First-principles data

At the HSE06 on r²SCAN geometries level, a Zn atom (bonded to 3 O and 1 H; to 4 O without the defect; 1.65 Å from the defect) at interstitial H (charge -1; as H on metal; nearest metals Zn at 1.6 Å, Zn at 1.6 Å, In at 2.7 Å, Zn at 3.1 Å and Zn at 3.2 Å) in amorphous In-Ga-Zn oxide (In:Ga:Zn = 1:3:6) (remark: such values missed their lab check; a learned potential made the glass; usually not the lowest form at this charge; includes a lasting rearrangement of the glass) shows a ⁶⁷Zn quadrupole coupling constant (C_Q) of -13.2 MHz.
According to r²SCAN+rVV10, the reaction O-H* + MoCp2H2 → O-MoH(C5H5)2* + H2 (MoCp2H2 = bis(cyclopentadienyl)dihydridomolybdenum) on amorphous Al₂O₃ with 7.2 OH per 100 Å² of surface (1.11 nm² cell) (remark: this method missed its lab check on barriers; one patch of a glass that a learned potential made; the slab has a lower form) has an E_TS − E_IS, with the adsorbed state as initial state (IS) of 2.58 eV and a TS energy relative to separated reactants of 1.45 eV.
At the LAK + defect scattering theory level, Cl replacing Cu in Al1 Cu3 (space group Pmmn) (the 2b Cu site, with the a axis shorter than b) (remark: not checked against measurements) shows a direction-averaged residual resistivity per atomic percent in the dilute limit of 15.5 μΩ cm per at.%.
According to DD-RSH-CAM, B replacing As in Al1 As1 has an emission FWHM at 300 K for electron capture in charge state -1 of 0.33 eV.
According to r²SCAN+rVV10, Hf₀.₅Zr₀.₅O₂ in the tetragonal P42/nmc structure with Mg replacing 6.25% of the cations, charge-balanced by vacancies on 3.12% of the O sites (clamped to the polar phase's (001) plane at 0% biaxial strain, in its own lowest orientation, one quasi-random Hf15Zr15Mg2O62 cell) (remark: the tetragonal cell is distorted, and is tetragonal only on average) has an effective CN of Mg of 4.9, a mean bond length at Mg sites of 2.048 Å, an effective CN of Hf of 6.4, a mean bond length at Hf sites of 2.124 Å, an effective CN of Zr of 6.8 and a mean bond length at Zr sites of 2.158 Å.
At the ωB97M-V//ωB97X-D3(BJ) level, gaseous Mo(NH2O)(OH)Br2 (remark: the singlet is spin-contaminated, so the true gap may be twice this) shows an energy of the singlet state with respect to the triplet state of 35.4 kJ mol⁻¹.
According to r²SCAN, an O atom (bonded to 1 In and 2 Ga; 2.20 Å from the defect) at an O vacancy (charge +2; the missing O was bonded to 2 In and 1 Zn; nearest metals Zn at 2.0 Å, In at 2.0 Å, In at 2.6 Å, Ga at 3.1 Å and Ga at 3.2 Å) in a-InGaZnO₄ obtained at a quenching rate of 270 K ps⁻¹ (remark: such values missed their lab check; a learned potential made the glass) has a ¹⁷O quadrupole coupling constant (C_Q) of 5.29 MHz and an asymmetry parameter η of the electric field gradient tensor of 0.46.
According to transition-state theory on r²SCAN-D4//PBE0-D3(BJ), the gas-phase reaction GeMe3(nPr) → GeHMe3 + propene (remark: not checked against measurements) has a log10 of the first-order rate coefficient at the high-pressure limit, in s⁻¹, at 200 °C of -26.0, a log10 of the first-order rate coefficient at the high-pressure limit, in s⁻¹, at 300 °C of -19.0 and a log10 of the first-order rate coefficient at the high-pressure limit, in s⁻¹, at 400 °C of -14.2.
At the r²SCAN level, O at an interstitial site in amorphous In-Ga-Zn oxide (In:Ga:Zn = 3:2:1 at. ratio) (charge -2, as an oxide ion, with O bonded to Ga at 1.80 Å, In at 2.11 Å, In at 2.55 Å) (remark: a learned potential made the glass) shows a highest harmonic vibrational frequency of the defect atoms (host fixed) of 627 1/cm and a net atomic charge of that O from Bader analysis of -1.26 e.
At the ωB97X-D3(BJ) level, gaseous Sc(MeCp) (name: (methylcyclopentadienyl)scandium) shows a Hirshfeld charge on Sc of 0.15 e, a q_Hirshfeld(MeCp) of -0.15 e, a Hirshfeld N_α − N_β for the Sc atom of 1.82 and a Hirshfeld-partitioned spin population of the methylcyclopentadienide ligand of 0.18.
According to rev-vdW-DF2, CH₂CCH₂/Co(0001) (remark: the program warned about an electronic state) has a change in zero-point energy upon adsorption of 0.01 eV, a q_Bader(ads) of -0.58 e, a ΔΦ upon adsorption (1 adsorbate per 0.85 nm²) of -0.54 eV and a harmonic ν_max of the adsorbate of 3035 1/cm.
According to RPBE//rev-vdW-DF2, the reaction Al(hfac)(CH3)2* → Al(CH3)2* + hfac* on Rh(111) (hfac: hexafluoroacetylacetonate) (remark: DFT didn't follow the whole path) has an energy of the activated complex relative to the reactant in the gas phase of 1.16 eV.